First-principles data

crystal	space group	system	theory	remark	result	experiment
BiBaO₂I	No. 63	-	r2SCAN	-	highest Γ-point phonon frequency without LO–TO splitting 528 cm^-1; position of the strongest Raman peak between 120 and 400 cm⁻¹ 151 cm^-1; Raman scattering efficiency of the strongest peak in the 120–400 cm⁻¹ range 188.0 10⁻⁹ per cm and steradian; total Raman dS/dΩ (non-LO modes, 120–400 cm⁻¹) 423.5 10⁻⁹ per cm and steradian; fraction of the full spectrum's integrated Raman intensity due to the strongest line from 120 to 400 cm⁻¹ 20 %	-
SnInTe	No. 166	-	HSE06	-	computed band gap Eg 0.33 eV	-
Ba2PtCuP2	Pmm2	wavelength: 633, thickness: 10	PBEsol, from the optical spectrum	-	intraband plasma energy ħω_p 3.13 eV	-
lithium pertechnetate	No. 63	-	r2SCAN	without LO-TO splitting	highest phonon wavenumber at q = 0 (without LO–TO splitting) 974 cm^-1	-
GaInZnTe₄	No. 82	-	r2SCAN+rVV10 with independent particles and r2SCAN+rVV10's gap	-	IPA optical dielectric constant 9.55; polarization-dependent absorption edge shift 0.26 eV	-
LaTeCl	No. 62	-	r2SCAN+rVV10	-	volumetric mass density 5.92 g/cc; decomposition energy (negative if stable) -28 meV atom⁻¹; cohesive energy 5.05 eV atom⁻¹	-
D022 TlPd₃	-	-	linear response in PBEsol	-	dimensionless e-ph coupling constant 0.12	-
CdTi₃N	No. 221	-	PBEsol	-	total magnetic moment per atom 0.00 μ_B/atom	-
calomel (dimercury dichloride)	-	-	HSE06	-	computed minimum direct band gap 3.94 eV	-
Ba3Pb5S8	R-3m	-	r2SCAN	-	volume 29.1 Å3/atom	-
ZnMg₂O₃	No. 164	-	r2SCAN	-	conduction-band effective mass 0.35 mₑ	-
RbTiIO6	P312	-	r2SCAN with independent particles and G0W0's gap	-	IPA optical dielectric constant 3.17	-
claudetite II (As2O3)	P21/c	-	r2SCAN	-	computed minimum direct band gap 4.53 eV	band gap 4.0 eV (monoclinic)
HgTeF₆	No. 146	-	the Bethe-Salpeter equation (on r2SCAN's bands)	-	BSE binding energy of the lowest singlet exciton 1.163 eV; first bright exciton energy above S1 0.000 meV; first bright exciton's total oscillator strength 1.82 per nm³; singlet–triplet exchange splitting of the lowest exciton 481.4 meV	-
Bi₃Sr₄Te	No. 221	-	r2SCAN	-	energy width ΔE of the transparent range above the lowest plasmon resonance 0.00 eV; energy width of the hyperbolic regime 0.00 eV; CIE 1976 a,b chroma 16; color coordinate L* 39; a* 4; CIE b* -15	-
Cd₂AuPtLa	No. 107	-	r2SCAN	-	volume 22.7 Å3/atom	-